First-principles data

Q: What does DFT-PBEsol give for KNaH₄N₂ [Pm] (remark: doubtful: the cell and its end members may not have kept one structure)?
A: The KH₂N–NaH₂N mixing energy (P21/m endmembers as reference) is 21.87 meV per atom.